vdW-DF3-opt1 gives In5N4 (space group R-3m) (on the lattice of Sc5N4) an average DOS within approximately ±0.2 eV of the Fermi level of 0.068 states/eV per atom.
r2SCAN+D3(BJ) predicts that AgAuBr4 (space group C2/c) has a formation energy of -0.48 eV atom⁻¹.
TPSS gives ordered Sn0.5Ge0.25Si0.25 (space group R3m) a calculated band gap of 0.00 eV.
HSE12s predicts that Ca2Cu2Ga (space group C2/m) has an average DOS within approximately ±0.4 eV of the Fermi level of 0.380 states/eV per atom.
DFT (LDA) predicts that Al6P3As2Sb (space group Pmm2) (remark: doubtful: it includes the strain energy of another functional's geometry) has a formation energy of -0.46 eV atom⁻¹.
rev-vdW-DF2 gives Ta5Pt (space group Cmmm) an average DOS within approximately ±0.2 eV of the Fermi level of 0.788 states/eV per atom.
WC predicts that GaAl2BN4 (space group R3m) has a hole effective mass (harmonic mean over directions) of 0.630 m_e.
PET-OMat-S (machine-learned potential) gives RbMgAgTe2 (space group I-4m2) a Hill-averaged shear modulus GH of 8.14 GPa, a Hill-averaged Young's modulus of 21.39 GPa, a single-crystal elastic constant C11 of 45.82 GPa, a single-crystal elastic constant C12 of 7.10 GPa, a single-crystal elastic constant C13 of 10.27 GPa and a single-crystal elastic constant C33 of 28.40 GPa.
DFT (r2SCAN) gives BaPb2SrO4 (space group P4/mmm) (remark: doubtful: the cell and its end members may not have kept one structure) an energy relative to the composition-weighted average of Ba3SrO4 and Pb3SrO4 in their Pm-3m forms of -11.55 meV/atom.
r2SCAN0 predicts that GeSb2S2Te2 (space group R3m) (+1.2% shear strain between [11-20] and [0001]) has a calculated band gap of 0.43 eV.
DFT-PBEsol gives WMnFeAl (space group F-43m) (+2% biaxial strain in the (001) plane, other dimensions held) (remark: without LO-TO splitting) a highest phonon wavenumber at q = 0 (without LO–TO splitting) of 344 cm-1.
DFT-PBEsol predicts that NiPt2Cu (space group Pmmm) has a volume of 13.1 Å³ per atom.
DFT (r2SCAN) gives ScSnIO6 (space group P312) (remark: doubtful) a hole effective mass (harmonic mean over directions) of 0.583 m_e.
hybrid DFT (HSE06) gives SrMgF4 (space group I41/a) (remark: doubtful) a hole effective mass (harmonic mean over directions) of 3.671 m_e.
DFT (r2SCAN) gives ordered Zr0.25Ti0.75S2 (space group P1) a formation energy of -1.46 eV atom⁻¹.
DFT (r2SCAN) gives Mg2Hg2RhNi (space group C2) a volume of 19.4 Å³ per atom.